1. BiIn₂Zn₂ in P4/mbm: r²SCAN formation energy 0.12 eV per atom
2. IrCaSi₂ in Cmcm: r²SCAN mean Bader basin volume (Ca) 13.1 Å³, mean Bader basin volume (Ir) 26.6 Å³, mean Bader basin volume (Si) 16.7 Å³
3. C₆H₆Cl₂CuN₄ in P2₁: r2SCAN+rVV10 mean Bader charge (Cu) 1.07 e, mean Bader charge (C) 0.65 e, mean Bader charge (N) -1.31 e, mean Bader charge (H) 0.26 e, mean Bader charge (Cl) -0.66 e
4. Ca3C3Br2 in Cmcm: HSE calculated least direct gap 2.05 eV, calculated band gap with spin-orbit coupling 1.97 eV